## Li2MgSnS4 (I-4)
HSE06 results
calculated VBM–CBM gap: 3.62 eV

## TlPbSe2 (P4/mmm)
linear response in PBEsol results
λep: 1.40